DFT results

According to r²SCAN+rVV10, a surface O atom (bonded to 2 Ta, and to Al of the adsorbate; 1.7 Å below the adsorbate-free surface's top heavy atom) beside the adsorbed product of the step O-AlMe(OiPr)* + H2O → O-Al(OH)(OiPr)* + CH4 (earlier: AlMe2(OiPr) monomer binds at O-H and loses Me as CH4) on amorphous Ta₂O₅ with a surface OH density of 4.7 nm⁻² (adsorbed at a surface density of 0.79 × 10¹⁴ per cm²) (remark: one small patch, and a learned potential made the glass; the surface is metastable, as it has a lower form; the product may have lower forms) has a smallest bond length d(O–Ta) of 2.01 Å, a longest O–Ta bond length of 2.11 Å and a surface–adsorbate O–Al bond length of 1.82 Å.